DFT results

1. CrP [P63/mmc, no. 194]: r2SCAN (remark: doubtful: it includes the strain energy of another functional's geometry) enthalpy of formation -0.39 eV/atom; vs measured: CrP (Pnma): formation enthalpy = -106.7 kJ/mol (298 K, relative to red phosphorus)
2. Zn4InScO7 [P63/mmc, no. 194]: PBEsol (remark: doubtful: it includes the strain energy of another functional's geometry) enthalpy of formation -1.85 eV/atom
3. TaSbSe5 [I4mm, no. 107]: MS2 (remark: doubtful: it includes the strain energy of another functional's geometry) enthalpy of formation 0.12 eV/atom
4. Cs2LiAlI6 [P4/mmm, no. 123]: PET-MAD-S 1.6 (machine-learned potential) enthalpy of formation -1.38 eV/atom
5. TaWSe4 [P2/m, no. 10]: LDA enthalpy of formation -0.53 eV/atom
6. NbRu [R-3m, no. 166]: r2SCAN (remark: doubtful: it includes the strain energy of another functional's geometry) enthalpy of formation 0.05 eV/atom
7. NiPd2Zn [P4/mmm, no. 123]: MACE-MPA-0 (machine-learned potential) enthalpy of formation -0.25 eV/atom
8. TaVS5 [C2/m, no. 12]: PBE enthalpy of formation -0.63 eV/atom
9. rutile HfO2 [P42/mnm, no. 136]: r2SCAN enthalpy of formation -3.89 eV/atom; vs measured: HfO2 (phase not stated): formation enthalpy = -1145 kJ/mol, or -3.956 eV/atom (298 K)
10. Y2In3BAs6 [Cm, no. 8]: PBEsol (remark: doubtful: it includes the strain energy of another functional's geometry) enthalpy of formation -0.28 eV/atom
11. TiMoN2 [P-6m2, no. 187]: optB88-vdW enthalpy of formation -1.23 eV/atom
12. HfTi6C7 [R-3m, no. 166]: r2SCAN (remark: doubtful: it includes the strain energy of another functional's geometry) enthalpy of formation -1.03 eV/atom
13. KCu3S2 [C2/m, no. 12]: PBE (remark: doubtful: it includes the strain energy of another functional's geometry) enthalpy of formation -0.45 eV/atom
14. AlB5P6 [Cm]: PBE enthalpy of formation -0.31 eV/atom
15. FeNiI4 [C2/m]: rev-vdW-DF2 enthalpy of formation -0.38 eV/atom
16. Pt2Co2GeSi3 [Pm, no. 6]: PBEsol enthalpy of formation -0.64 eV/atom